First-principles data

| crystal | system | functional | remark | ¹⁷O quadrupolar coupling constant C_Q [MHz] | EFG asymmetry parameter η |
|---|---|---|---|---|---|
| amorphous form of InGaZnO4 | O atom (of a hydroxyl; neighbours Zn at 1.96 Å (which has 4 O), Zn at 2.14 Å (5 O), Ga at 2.30 Å (6 O); H at 0.983 Å; 0.98 Å from the defect) at interstitial H (charge +1; as a hydroxyl; nearest metals Ga at 2.5 Å, Zn at 2.5 Å, Zn at 2.7 Å, Ga at 2.8 Å and Ga at 3.0 Å) | LAK on r2SCAN geometries | such values missed their lab check; a learned potential made the glass; includes a lasting rearrangement of the glass | -4.81 | 0.64 |